- polar Pca2₁ phase of HfO₂ with 12.5 cat.% Dy and compensating vacancies on 3.12% of O sites, no applied stress, one quasirandom Hf₂₈Dy₄O₆₂ supercell, lowest-energy route found for polarity inversion of 32 f.u., path unconstrained: HSE06 on r2SCAN+rVV10 geometries (remark: not checked against measurements) switching barrier 35.1 meV per formula unit
- polar orthorhombic Pca21 phase of HfO₂ in which aluminum replaces 6.25% of the cations, filling consecutive cation planes normal to c one at a time, and 1.56% of the oxygen atoms are removed for charge balance, stress: 0, cell: Hf₃₀Al₂O₆₃, polarization reversal path: lowest found without constraints, formula units switched: 32: LDA (remark: not checked against measurements) switching barrier 50.6 meV per formula unit